Computed values

formula	symmetry	system	method	remark	result
AlIr2Mn2Ti2Zn	P-4m2	point defect V_Ti⁰ (site 2 of 2), 32 atoms/cell	r2SCAN meta-GGA	-	mean outward relaxation of the nearest neighbours around the defect -0.369 Å; displacement d_max of the most displaced host atom 0.817 Å
ordered MoSe0.5Te1.5	-	point defect Mo_Se⁰ in a sheet, 36 atoms/cell	DFT (PBEsol)	doubtful	work function Φ 4.41 eV